Computed values

trigonal Ga3Se2S [P3m1], point defect P_S (site 2 of 2), 1/6 substitution | SevenNet-0+D3(BJ) (machine-learned potential) | energy of substitution 1.3 eV
A15 Mo3Al [Pm-3n], Pb substituting for Mo, 1 in 24 | GGA-PBEsol | energy of substitution 3.7 eV
B2 PdCu [Pm-3m], Ti substituting for Pd, 1 in 16 | optPBE-vdW (remark: doubtful: it includes the strain energy of another functional's geometry) | energy of substitution -1.0 eV
monoclinic Na2GeS3 [P2_1/c], point defect O_S (5-fold site), 1/12 substitution | GGA-PBEsol | energy of substitution -1.3 eV
trigonal Ta10Ge7 [P-31m], point defect In_Ge (6-fold site), 1/14 substitution | r2SCAN meta-GGA | energy of substitution 2.7 eV
triclinic K4SnO4 (potassium orthostannate) [P-1], point defect Na_K (site 4 of 4), 1/16 substitution | r2SCAN meta-GGA | energy of substitution 0.2 eV
chalcopyrite CdGeP2 [I-42d], Si substituting for P, 1 in 16 | DFT-LDA (remark: doubtful: it includes the strain energy of another functional's geometry) | energy of substitution 1.4 eV
1T-hafnium ditelluride [P-3m1], point defect Pb_Hf, 1/9 substitution | r2SCAN+D3(BJ) | energy of substitution 3.1 eV
orthorhombic MnFeGe [Pmmn], point defect Al_Fe, 1/8 substitution | r2SCAN meta-GGA | energy of substitution 0.6 eV
orthorhombic RuAl2 [Fddd], point defect Na_Al, 1/32 substitution | GGA-PBEsol | energy of substitution 3.8 eV
cubic Cr3Ge [Pm-3n], point defect Al_Ge, 1/8 substitution | PET-MAD-S 1.6 (machine-learned potential) | energy of substitution 0.0 eV
triclinic ZnGaAlSe3Te [P1], point defect Sb_Te, 1/5 substitution | PET-OMat-S (machine-learned potential) | energy of substitution 1.4 eV